HfSb in P213 / r2SCAN meta-GGA / imaginary part of the interband dielectric function at 3 eV 16 / imaginary part of the interband dielectric function at 5 eV 14
tantalum niobium carbide (Ta2NbC3) in No. 71 / r2SCAN meta-GGA / imaginary part of the interband dielectric function at 0.5 eV 88 / imaginary part of the interband dielectric function at 0.75 eV 27 / imaginary part of the interband dielectric function at 1 eV 16 / imaginary part of the interband dielectric function at 1.25 eV 11 / imaginary part of the interband dielectric function at 1.5 eV 9.6 / imaginary part of the interband dielectric function at 2 eV 8.5
intermetallic TiIrPd in No. 63 / r2SCAN meta-GGA / imaginary part of the interband dielectric function at 3 eV 29 / imaginary part of the interband dielectric function at 5 eV 8.7
intermetallic CaRu2Zn3 in No. 191 / r2SCAN meta-GGA / imaginary part of the interband dielectric function at 3 eV 11 / imaginary part of the interband dielectric function at 5 eV 4.3
V5W5Cr2 in C2/m / r2SCAN meta-GGA / imaginary part of the interband dielectric function at 0.5 eV 104 / imaginary part of the interband dielectric function at 0.75 eV 51 / imaginary part of the interband dielectric function at 1 eV 38 / imaginary part of the interband dielectric function at 1.25 eV 33 / imaginary part of the interband dielectric function at 1.5 eV 30 / imaginary part of the interband dielectric function at 2 eV 27
intermetallic NbRh2Al3 in No. 123 / r2SCAN meta-GGA / imaginary part of the interband dielectric function at 0.5 eV 48 / imaginary part of the interband dielectric function at 0.75 eV 35 / imaginary part of the interband dielectric function at 1 eV 32 / imaginary part of the interband dielectric function at 1.25 eV 27 / imaginary part of the interband dielectric function at 1.5 eV 26 / imaginary part of the interband dielectric function at 2 eV 18
ZrAgKTeSe2 in No. 11 / r2SCAN+rVV10 / imaginary part of the interband dielectric function at 3 eV 8.1 / imaginary part of the interband dielectric function at 5 eV 7.3
Sr2Cu3AgP4 in P-4m2 / r2SCAN meta-GGA / imaginary part of the interband dielectric function at 0.5 eV 44 / imaginary part of the interband dielectric function at 0.75 eV 21 / imaginary part of the interband dielectric function at 1 eV 17 / imaginary part of the interband dielectric function at 1.25 eV 7.7 / imaginary part of the interband dielectric function at 1.5 eV 5.5 / imaginary part of the interband dielectric function at 2 eV 4.1
intermetallic Sc6Ru5Sn in No. 71 / r2SCAN meta-GGA / imaginary part of the interband dielectric function at 0.5 eV 88 / imaginary part of the interband dielectric function at 0.75 eV 66 / imaginary part of the interband dielectric function at 1 eV 32 / imaginary part of the interband dielectric function at 1.25 eV 24 / imaginary part of the interband dielectric function at 1.5 eV 20 / imaginary part of the interband dielectric function at 2 eV 14
intermetallic La3Pd8Zn3 in No. 12 / r2SCAN meta-GGA / imaginary part of the interband dielectric function at 3 eV 15 / imaginary part of the interband dielectric function at 5 eV 6.4
BaNi2P3 in Cmcm / r2SCAN meta-GGA / imaginary part of the interband dielectric function at 3 eV 6.0 / imaginary part of the interband dielectric function at 5 eV 6.5
intermetallic La4CuGa in No. 11 / r2SCAN meta-GGA / imaginary part of the interband dielectric function at 3 eV 10 / imaginary part of the interband dielectric function at 5 eV 5.3
Sr2IrCu3Ga4 in P-4m2 / r2SCAN meta-GGA / imaginary part of the interband dielectric function at 3 eV 6.3 / imaginary part of the interband dielectric function at 5 eV 7.2
nickel palladium antimonide (NiPd3Sb2) in No. 72 / r2SCAN meta-GGA / imaginary part of the interband dielectric function at 3 eV 11 / imaginary part of the interband dielectric function at 5 eV 6.7
La2Ni2Zn3Al in Cm / r2SCAN meta-GGA / imaginary part of the interband dielectric function at 0.5 eV 52 / imaginary part of the interband dielectric function at 0.75 eV 48 / imaginary part of the interband dielectric function at 1 eV 33 / imaginary part of the interband dielectric function at 1.25 eV 28 / imaginary part of the interband dielectric function at 1.5 eV 24 / imaginary part of the interband dielectric function at 2 eV 24
HfPd9Cu2 in P4/mmm / r2SCAN meta-GGA / imaginary part of the interband dielectric function at 3 eV 12 / imaginary part of the interband dielectric function at 5 eV 7.4
intermetallic CaScHfIr2 in No. 119 / r2SCAN meta-GGA / imaginary part of the interband dielectric function at 0.5 eV 37 / imaginary part of the interband dielectric function at 0.75 eV 28 / imaginary part of the interband dielectric function at 1 eV 16 / imaginary part of the interband dielectric function at 1.25 eV 15 / imaginary part of the interband dielectric function at 1.5 eV 16 / imaginary part of the interband dielectric function at 2 eV 18
intermetallic CaIn2SnBi2 in No. 26 / r2SCAN+rVV10 / imaginary part of the interband dielectric function at 0.5 eV 76 / imaginary part of the interband dielectric function at 0.75 eV 67 / imaginary part of the interband dielectric function at 1 eV 55 / imaginary part of the interband dielectric function at 1.25 eV 53 / imaginary part of the interband dielectric function at 1.5 eV 43 / imaginary part of the interband dielectric function at 2 eV 28
intermetallic MgPdAu4 in No. 12 / r2SCAN meta-GGA / imaginary part of the interband dielectric function at 3 eV 9.4 / imaginary part of the interband dielectric function at 5 eV 5.0
TmPtSi in Pnma / r2SCAN meta-GGA / imaginary part of the interband dielectric function at 3 eV 11 / imaginary part of the interband dielectric function at 5 eV 8.7
calcium zinc gallium silicide (Ca2Zn4GaSi3) in No. 115 / r2SCAN meta-GGA / imaginary part of the interband dielectric function at 0.5 eV 22 / imaginary part of the interband dielectric function at 0.75 eV 18 / imaginary part of the interband dielectric function at 1 eV 13 / imaginary part of the interband dielectric function at 1.25 eV 11 / imaginary part of the interband dielectric function at 1.5 eV 11 / imaginary part of the interband dielectric function at 2 eV 19
intermetallic TaRhCu in No. 44 / r2SCAN meta-GGA / imaginary part of the interband dielectric function at 3 eV 23 / imaginary part of the interband dielectric function at 5 eV 13
intermetallic Ca2LaAu3 in No. 65 / r2SCAN meta-GGA / imaginary part of the interband dielectric function at 3 eV 5.4 / imaginary part of the interband dielectric function at 5 eV 6.2
intermetallic Sc2RuIrGa4 in No. 38 / r2SCAN meta-GGA / imaginary part of the interband dielectric function at 3 eV 12 / imaginary part of the interband dielectric function at 5 eV 8.7
intermetallic Mg6NiIn2 in No. 189 / r2SCAN meta-GGA / imaginary part of the interband dielectric function at 0.5 eV 100 / imaginary part of the interband dielectric function at 0.75 eV 84 / imaginary part of the interband dielectric function at 1 eV 44 / imaginary part of the interband dielectric function at 1.25 eV 26 / imaginary part of the interband dielectric function at 1.5 eV 41 / imaginary part of the interband dielectric function at 2 eV 28
strontium copper gallium germanide (Sr2Cu4Ga3Ge) in No. 115 / r2SCAN meta-GGA / imaginary part of the interband dielectric function at 3 eV 5.3 / imaginary part of the interband dielectric function at 5 eV 6.5
Sr2Rh3Sn4 in Fmmm / r2SCAN meta-GGA / imaginary part of the interband dielectric function at 3 eV 10 / imaginary part of the interband dielectric function at 5 eV 5.7
intermetallic La7Co2In2 in No. 65 / r2SCAN meta-GGA / imaginary part of the interband dielectric function at 0.5 eV 60 / imaginary part of the interband dielectric function at 0.75 eV 33 / imaginary part of the interband dielectric function at 1 eV 30 / imaginary part of the interband dielectric function at 1.25 eV 25 / imaginary part of the interband dielectric function at 1.5 eV 23 / imaginary part of the interband dielectric function at 2 eV 19
Sc2MgMnC in P4/mmm / r2SCAN meta-GGA / imaginary part of the interband dielectric function at 0.5 eV 25 / imaginary part of the interband dielectric function at 0.75 eV 16 / imaginary part of the interband dielectric function at 1 eV 20 / imaginary part of the interband dielectric function at 1.25 eV 22 / imaginary part of the interband dielectric function at 1.5 eV 23 / imaginary part of the interband dielectric function at 2 eV 18
scandium silicide (ScSi) in No. 62 / r2SCAN meta-GGA / imaginary part of the interband dielectric function at 3 eV 15 / imaginary part of the interband dielectric function at 5 eV 10
Ta9Nb2 in C2/m / r2SCAN meta-GGA / imaginary part of the interband dielectric function at 0.5 eV 23 / imaginary part of the interband dielectric function at 0.75 eV 8.8 / imaginary part of the interband dielectric function at 1 eV 7.3 / imaginary part of the interband dielectric function at 1.25 eV 8.1 / imaginary part of the interband dielectric function at 1.5 eV 7.8 / imaginary part of the interband dielectric function at 2 eV 6.7
intermetallic SrIrPdIn2 in No. 129 / r2SCAN meta-GGA / imaginary part of the interband dielectric function at 0.5 eV 83 / imaginary part of the interband dielectric function at 0.75 eV 49 / imaginary part of the interband dielectric function at 1 eV 33 / imaginary part of the interband dielectric function at 1.25 eV 22 / imaginary part of the interband dielectric function at 1.5 eV 17 / imaginary part of the interband dielectric function at 2 eV 14